Simulation summary

(2×2)-O/Ru(0001) (0.25 ML, hcp hollow), surface Ru atom (bonded to H and 9 Ru, and to Si of the adsorbate; 1.2 Å below the adsorbate-free surface's top heavy atom) beside intact adsorbed SiH2(NMe2)2, 0.99 nm⁻² coverage | PBEsol ΔSCF on r²SCAN+rVV10 geometries (remark: its lab check passed, but had no case like this; at best metastable, as a reacted form is lower; a bond of the surface opens) | binding energy of the Ru 3d5/2 photoemission line (zero at the Fermi level, calibrated using one measured line): 279.86 eV | binding energy offset of the ruthenium 3d5/2 photoemission peak from the substrate's own peak: -0.13 eV